compound; symmetry; case; theory; result
Si7C; Amm2; -; SG4; DOS within ~0.2 eV of E_F 0.136 states/eV per atom
Ti₂Ag; I4/mmm; -; AM05; "DOS within ~0.2 eV of E_F 0.756 states/eV per atom; average electron speed at the Fermi level 3.143 10⁵ m/s"
Mn₂CoGa; F4̄3m; +0.8% biaxial strain in the (111) plane; r2SCAN meta-GGA; "DOS within ~0.2 eV of E_F 0.287 states/eV per atom; average electron speed at the Fermi level 6.010 10⁵ m/s; near-E_F spin polarization 49.40 %; maximum site-projected spin moment 3.682 μ_B; E_strained − E_unstrained 1.701 meV/atom; ⟨σ_∥⟩ (tension positive) 2.639 GPa"
ordered InP₀.₂Sb₀.₈; R3m; -; DFT (PBEsol); "DOS within ~0.2 eV of E_F 0.047 states/eV per atom; Voigt–Reuss–Hill shear modulus 21.38 GPa; aggregate Young's modulus Y (VRH) 55.50 GPa; C11 77.54 GPa; C12 31.74 GPa; C13 27.11 GPa"
TiIrRhIn; I4̄m2; -0.5% biaxial strain in the (001) plane; r2SCAN meta-GGA; "DOS within ~0.2 eV of E_F 0.285 states/eV per atom; average electron speed at the Fermi level 6.663 10⁵ m/s; E_strained − E_unstrained 0.762 meV/atom; ⟨σ_∥⟩ (tension positive) -1.401 GPa"
LaAu₂AgZn₂; P3̄m1; on the lattice of SrAu2AgZn2; r2SCAN meta-GGA; "DOS within ~0.2 eV of E_F 0.586 states/eV per atom; unscreened plasma energy averaged over polarisation directions 5.041 eV; ab-plane unscreened plasma frequency 5.666 eV; free-carrier plasma energy in the c direction 3.466 eV; direction-averaged ρλ 11.79 10⁻¹⁶ Ω m²; product of resistivity and electron mean free path in the ab plane 9.941 10⁻¹⁶ Ω m²"
Zr₃N₂; R3̄m; -1.2% uniaxial strain along [1-100]; rev-vdW-DF2; DOS within ~0.2 eV of E_F 0.497 states/eV per atom
ScHfTi₂P₂; I4mm; -; DFT-LDA; DOS within ~0.2 eV of E_F 0.739 states/eV per atom
Ca₂CuAuO₄; P4/mmm; -; DFT (PBEsol); "DOS within ~0.2 eV of E_F 0.684 states/eV per atom; Voigt–Reuss–Hill shear modulus 19.37 GPa; aggregate Young's modulus Y (VRH) 54.51 GPa; C11 210.8 GPa; C12 32.90 GPa; C13 61.03 GPa"
V₃S₂; I4/mmm; -; r2SCAN meta-GGA; DOS within ~0.2 eV of E_F 0.633 states/eV per atom
NbCdI₄; C2/m; on the lattice of VCdI4; r2SCAN meta-GGA; DOS within ~0.2 eV of E_F 1.035 states/eV per atom
YTi₃; P6₃/mmc; -; HSE06 hybrid DFT; DOS within ~0.2 eV of E_F 0.776 states/eV per atom
Hf2WPd; P4/mmm; +3% uniaxial strain along [110]; HSE06 hybrid DFT; "DOS within ~0.2 eV of E_F 0.557 states/eV per atom; average electron speed at the Fermi level 5.174 10⁵ m/s; E_strained − E_unstrained 9.398 meV/atom; uniaxial stress (tension positive) 5.765 GPa"
L10 ZnPt; P4/mmm; -; r2SCAN meta-GGA; "DOS within ~0.2 eV of E_F 0.210 states/eV per atom; average electron speed at the Fermi level 11.33 10⁵ m/s"
AuIn₅; P4/mmm; -; HSE06 hybrid DFT; DOS within ~0.2 eV of E_F 0.384 states/eV per atom
TaCrMn; Imma; -; DFT (PBEsol); "DOS within ~0.2 eV of E_F 1.342 states/eV per atom; near-E_F spin polarization 12.62 %; Voigt–Reuss–Hill shear modulus 84.15 GPa; aggregate Young's modulus Y (VRH) 227.4 GPa; maximum site-projected spin moment 0.738 μ_B; Poisson's ratio (Voigt–Reuss–Hill average) 0.351"